Computed values

Ge2 W3 (space group I4/mmm); r²SCAN; V/N 15.3 A^3/atom
Ir1 O5 W1 (space group P2₁); r2SCAN+rVV10; V/N 11.2 A^3/atom
Hf1 La1 Se5 Y1 (space group Pmc2₁); r2SCAN+rVV10; computed band gap 0.26 eV
Cr1 F5 Mg1 (space group C2/c); r2SCAN+U; V/N 11.9 A^3/atom
Cu2 Eu3 Se4 (space group C2/m); r²SCAN; density ρ 7.02 g/cm3; decomposition energy (negative if stable) 118 meV/atom; atomisation energy per atom 4.23 eV atom⁻¹; electronic DOS g(EF) 0.07 per eV per atom
Co1 Hf2 Se6 (space group P-3m1); r2SCAN+rVV10; formation energy -1.10 eV atom⁻¹
B1 Ba1 Be2 F3 O3 (space group P6₃22); r2SCAN+rVV10; shear modulus 46 GPa; Young's modulus 117 GPa
K7P3 (space group R-3m); r2SCAN+rVV10; V/N 31.8 A^3/atom
Ga1 La1 Mo1 O6 (space group Pna2₁); r²SCAN; density ρ 6.05 g/cm3; atomisation energy per atom 5.89 eV atom⁻¹
B2 Ge1 Se5 (space group Pbcn); r2SCAN+rVV10; V/N 25.6 A^3/atom
Ge1 Hf2 Ni9(0001) surface (space group R3m), spin-restricted; r²SCAN; surface energy per unit area 2.00 J/m2
Cu3 O5 Zn2 (space group C2/m); r²SCAN; formation energy -1.04 eV atom⁻¹
Co3 Th1 Y1 (space group Immm); r²SCAN; bulk modulus B 88 GPa
Al4 As2 Se3 (space group Pnma); r2SCAN+rVV10; formation energy -0.79 eV atom⁻¹
Sb1 Se3 (space group P-1); r²SCAN; V/N 30.6 A^3/atom
H5 In2 O10 Tl3 (space group Pmn2₁); r2SCAN+rVV10; bulk modulus B 121 GPa